non-crystalline InGaZnO4 formed by cooling at 270 kelvin per picosecond, In atom (bonded to 6 O; 2.65 Å from the defect) at interstitial H (charge -1; as a hydroxyl; nearest metals Ga at 2.2 Å, In at 2.6 Å, In at 2.6 Å, Zn at 2.9 Å and In at 3.4 Å) by r²SCAN (remark: such values missed their lab check, which had only other elements; a learned potential made the glass; it may ionize in a larger cell; metals trap two of the electrons, and in HSE06 such forms are almost never as stable as charge +1) → quadrupole coupling C_Q of ¹¹⁵In 167 MHz, field-gradient asymmetry η 0.57
amorphous In-Ga-Zn-O (In:Ga:Zn = 4:1:1), In atom (bonded to 6 O; 3.58 Å from the defect) at an O vacancy holding two H (charge 0; as two H on metals; the missing O was bonded to 3 In and 1 Zn; nearest metals In at 2.1 Å, In at 2.1 Å, In at 2.1 Å, In at 3.3 Å and In at 3.8 Å) by r²SCAN (remark: such values missed their lab check, which had only other elements; a learned potential made the glass; includes a lasting rearrangement of the glass) → quadrupole coupling C_Q of ¹¹⁵In 127 MHz, field-gradient asymmetry η 0.70
In2O3 in the amorphous state, In atom (neighbours O at 2.07, 2.10, 2.18, 2.20, 2.35 and 2.49 Å; nearest metal In at 2.94 Å; 3.03 Å from the defect) at interstitial H (charge +1; as a hydroxyl; nearest metals In at 2.6 Å, In at 2.6 Å, In at 2.9 Å, In at 3.0 Å and In at 3.2 Å) by LAK on r2SCAN geometries (remark: such values missed their lab check, which had only other elements; a learned potential made the glass) → quadrupole coupling C_Q of ¹¹⁵In -276 MHz, field-gradient asymmetry η 0.53
amorphous In-Ga-Zn-O (In:Ga:Zn = 5:1:3), In atom (bonded to 5 O; 3.94 Å from the defect) at an O vacancy holding one H (charge -1; as H on metal; the missing O was bonded to 3 In and 1 Zn; nearest metals In at 1.7 Å, Zn at 2.1 Å, In at 2.5 Å, In at 2.6 Å and In at 3.4 Å) by LAK on r2SCAN geometries (remark: such values missed their lab check, which had only other elements; a learned potential made the glass; it may ionize in a larger cell; metals trap two of the electrons, and in HSE06 such forms are almost never as stable as charge +1) → quadrupole coupling C_Q of ¹¹⁵In -120 MHz
amorphous In-Ga-Zn-O (In:Ga:Zn = 2:2:1), In atom (bonded to 5 O at 2.04 to 2.53 Å), quenched sample no. 6, free of defects by r²SCAN (remark: such values missed their lab check, which had only other elements; a learned potential made the glass) → quadrupole coupling C_Q of ¹¹⁵In -221 MHz, field-gradient asymmetry η 0.31
amorphous In-Ga-Zn oxide (In:Ga:Zn = 1:1:2), In atom (bonded to 5 O at 2.02 to 2.26 Å), defect-free, quenched sample 5 by LAK on r2SCAN geometries (remark: such values missed their lab check, which had only other elements; a learned potential made the glass) → quadrupole coupling C_Q of ¹¹⁵In -362 MHz
amorphous In-Ga-Zn-O (In:Ga:Zn = 3:2:1), In atom (bonded to 5 O at 2.07 to 2.22 Å), quenched sample no. 2, free of defects by LAK on r2SCAN geometries (remark: such values missed their lab check, which had only other elements; a learned potential made the glass) → quadrupole coupling C_Q of ¹¹⁵In 244 MHz
amorphous In-Ga oxide (In:Ga = 1:1), In atom (bonded to 6 O; 3.98 Å from the defect) at interstitial H (charge +1; as a hydroxyl; nearest metals Ga at 2.5 Å, Ga at 2.7 Å, In at 2.7 Å, In at 2.7 Å and Ga at 2.8 Å) by r²SCAN (remark: such values missed their lab check, which had only other elements; a learned potential made the glass) → quadrupole coupling C_Q of ¹¹⁵In 200 MHz, field-gradient asymmetry η 0.20